{"formula": "silicon(IV) oxide", "sg": "P3₁21", "case": "alpha-quartz lattice, isotropic in-plane tensile strain on (112̄0), stress-free in the perpendicular direction", "xc": "r2SCAN", "remark": "past the first instability in r2SCAN", "distance between the Si-O neighbours that the load stretches most (at 26% biaxial strain) [Å]": 1.819, "distance between the Si-O neighbours that the load stretches most (at 26.5% biaxial strain) [Å]": 1.866}